DFT results

With PBEsol on rescaled r2SCAN geometries, we obtain for a free-standing 0.62 nm diameter [110] nanowire of Al2Sc (Fd-3m) (9 atoms per repeat, as Al6Sc3) (remark: functionals differ widely on its moments) a largest atomic magnetic moment of 0.05 μB, a lowest atomic magnetic moment (negative if opposed to the largest) of 0.00 μB and a net sum of the atomic magnetic moments (per 9-atom cell) of 0.09 μB.
Calculations on an isolated 0.72 nm thick (0001) slab of tantalum nitride (TaN) (P-6m2, #187) (5 atomic layers, both faces Ta-terminated, with 6.7 F atoms/nm² adsorbed in an ordered layer on the top face) with r2SCAN (remark: magnetic here, unlike the bulk, perhaps spuriously; functionals differ widely on its moments; not relaxed again in its lowest spin state; another spin state competes) yield a largest atomic magnetic moment of 0.17 μB, a lowest atomic magnetic moment (negative if opposed to the largest) of 0.00 μB and a net sum of the atomic magnetic moments (per 11-atom cell) of 0.36 μB.
Calculations on an unsupported nanowire of diameter 0.96 nm with its axis along [110], made of zirconium trialuminide (Al3Zr) (I4/mmm, #139) (D023 structure, 24 atoms per repeat, as Al18Zr6) with PBEsol on rescaled r2SCAN geometries (remark: functionals differ widely on its moments) yield a largest atomic magnetic moment of 0.00 μB.
Calculations on a free-standing 0.45 nm diameter [100] nanowire of TiSi2 (Cmcm) (4 atoms per repeat, as TiSi3) with PBEsol on rescaled r2SCAN geometries (remark: partly reconstructed from the ideal cut) yield a largest atomic magnetic moment of 1.16 μB, a lowest atomic magnetic moment (negative if opposed to the largest) of -0.02 μB and a net sum of the atomic magnetic moments (per 4-atom cell) of 1.11 μB.
With PBEsol on rescaled r2SCAN geometries, we obtain for an isolated 0.23 nm thick (100) slab of hafnium nitride (HfN) (Fm-3m, #225) (1 atomic layer) (remark: functionals differ widely on its moments) a largest atomic magnetic moment of 0.00 μB.
Calculations on an unsupported nanowire of diameter 1.28 nm with its axis along [100], made of titanium aluminide (TiAl) (P4/mmm, #123) (indices of the four-atom cell, 32 atoms per repeat, as Al16Ti16) with r2SCAN (remark: magnetic here, unlike the bulk, perhaps spuriously) yield a largest atomic magnetic moment of 1.43 μB, a lowest atomic magnetic moment (negative if opposed to the largest) of -1.27 μB and a net sum of the atomic magnetic moments (per 32-atom cell) of 1.01 μB.
With PBEsol on rescaled r2SCAN geometries, we obtain for an isolated 3.95 nm thick (111) slab of rhodium (Rh) (Fm-3m, #225) (18 atomic layers) (remark: functionals differ widely on its moments) a largest atomic magnetic moment of 0.00 μB.
Calculations on an unsupported nanowire of diameter 0.62 nm with its axis along [10-10], made of ditantalum nitride (Ta2N) (P-3m1, #164) (12 atoms per repeat, as Ta8N4) with PBEsol on rescaled r2SCAN geometries (remark: another spin state competes) yield a largest atomic magnetic moment of 0.05 μB, a lowest atomic magnetic moment (negative if opposed to the largest) of 0.00 μB and a net sum of the atomic magnetic moments (per 12-atom cell) of 0.34 μB.